DFT results

## Pd$_5$B [Cmcm]
r2SCAN meta-GGA results
density: 11.09 g/cm³
cohesive energy: 4.62 eV/atom
states at Fermi level: 0.528 per eV per atom

## Nb [Im-3m]
DFT (PBE) results
density: 8.51 g/cm³
energy above competing phases: -1 meV/atom
cohesive energy: 6.99 eV/atom
states at Fermi level: 1.51 per eV per atom
measured: density = 8.5 g/cm³ (bcc), cohesive energy = 7.71 eV per atom (heat of sublimation)

## CuAlS2 [P-4m2]
r2SCAN meta-GGA results
density: 3.50 g/cm³
energy above competing phases: 13 meV/atom
cohesive energy: 4.31 eV/atom
measured: CuAlS2 (I-42d): density = 3.45 g/cm³

## Mg$_2$PtSi [P6$_3$/mmc]
r2SCAN meta-GGA results
density: 6.69 g/cm³
energy above competing phases: -12 meV/atom
cohesive energy: 4.11 eV/atom
states at Fermi level: 0.20 per eV per atom

## scheelite-type SrZnF$_4$
r2SCAN meta-GGA results
density: 4.41 g/cm³
energy above competing phases: 17 meV/atom
cohesive energy: 4.53 eV/atom

## Rb$_2$ZrO$_3$ [Pnma]
r2SCAN meta-GGA results
density: 4.39 g/cm³
energy above competing phases: -48 meV/atom
cohesive energy: 5.28 eV/atom

## Cs$_2$NiF$_6$ [Fm$\bar{3}$m]
r2SCAN meta-GGA results
density: 4.14 g/cm³
energy above competing phases: -118 meV/atom
cohesive energy: 3.73 eV/atom

## YScAu2 [Fm-3m]
r²SCAN+rVV10 results
density: 10.43 g/cm³
energy above competing phases: 44 meV/atom
cohesive energy: 4.89 eV/atom
states at Fermi level: 0.53 per eV per atom

## Sc$_2$CCl$_2$ [R$\bar{3}$m]
r²SCAN+rVV10 results
density: 3.19 g/cm³
energy above competing phases: -59 meV/atom
cohesive energy: 5.63 eV/atom

## La3Au4Ge4 [Immm]
DFT (PBEsol) results
density: 10.27 g/cm³
states at Fermi level: 0.37 per eV per atom

## KAuAlP [P3m1]
r2SCAN meta-GGA results
density: 4.66 g/cm³
energy above competing phases: 269 meV/atom
cohesive energy: 3.17 eV/atom

## LiYGa$_4$ [P$\bar{6}$m2]
DFT (PBE) results
density: 5.51 g/cm³
energy above competing phases: -37 meV/atom
cohesive energy: 3.22 eV/atom
states at Fermi level: 0.09 per eV per atom